Calculated properties

Task: estimate the r2SCAN result for an O atom (of a hydroxyl; neighbours Ga at 1.85 Å (which has 4 O), In at 2.40 Å (5 O), In at 2.46 Å (5 O); H at 1.009 Å; 1.01 Å from the defect) at interstitial H (charge -1; as a hydroxyl; nearest metals Ga at 2.4 Å, Zn at 2.5 Å, In at 2.5 Å, Zn at 3.0 Å and In at 3.0 Å) in InGaZnO<sub>4</sub> (amorphous, low density, 4.75 g/cm³) (remark: such values missed their lab check; a learned potential made the glass; it may ionize in a larger cell; metals trap two of the electrons, and in HSE06 such forms are almost never as stable as charge +1).
Answer: ¹⁷O quadrupolar coupling constant C_Q 5.32 MHz and quadrupolar asymmetry parameter η<sub>Q</sub> 0.70